Calculated properties

vdW-DF-cx predicts that the (100) face of Ca2MgPd2 (Immm) (thickness t = 6.5 Å) (remark: doubtful: it includes the strain energy of another functional's geometry) has an E_surf of 1.19 J m-2.
TM gives the (001) surface of MgZrN2 (Pnma) (11.1 Å film) (remark: doubtful: it includes the strain energy of another functional's geometry) an E_surf of 1.62 J m-2.
HISS+SOC gives the (100) face of ordered Hg0.5Zn0.5Te (Pmn21) (thickness t = 8.9 Å) (remark: doubtful: it includes the strain energy of another functional's geometry) an E_surf of 0.22 J m-2.
r2SCAN predicts that the (110) face of CoTi2Se4 (C2/m) (thickness t = 10.0 Å) (remark: doubtful) has an E_surf of 0.62 J m-2.
LDA predicts that the (110) surface of Ag2O3 (Fdd2) (12.1 Å film) (remark: doubtful: it includes the strain energy of another functional's geometry) has an E_surf of 1.66 J m-2.
HSE12s gives the (001) face of Ru5PdGa6 (Immm) (thickness t = 12.7 Å) (remark: doubtful: it includes the strain energy of another functional's geometry) an E_surf of 2.17 J m-2.
r2SCAN gives the (100) face of Li5CuO4 (P-1) (thickness t = 13.2 Å) an E_surf of 0.66 J m-2.
r2SCAN predicts that the (11-20) face of Cu4Al3 (R3m) (thickness t = 6.8 Å) has an E_surf of 1.28 J m-2.